When tetragonal CoZn3 in I4/mmm is calculated with r²SCAN, the shortest Co–Zn distance is 2.54 Å and the d_NN(Zn–Zn) is 2.57 Å. We ran r²SCAN on Cs(H3PO4)(H2PO4) in P21/c and found that its effective electron mass at 10° to the [101] direction is 0.52 m₀ and its m_e* perpendicular to that axis is 0.51 m₀. We ran r²SCAN on monoclinic LaAu2Ga3 in C2/m and found that its La 5d orbital occupancy per atom is 2.2, its centre of gravity of the occupied La 5d states with respect to the Fermi energy is -2.43 eV, its La 4f orbital occupancy per atom is 0.2, its centre of gravity of the occupied La 4f states with respect to the Fermi energy is -1.70 eV, its Au 5d orbital occupancy per atom is 9.5 and its centre of gravity of the occupied Au 5d states with respect to the Fermi energy is -5.29 eV. We ran r²SCAN on hexagonal Sc3Pd2Zn3 in P-62m and found that its formation energy from the elements is -0.59 eV per atom.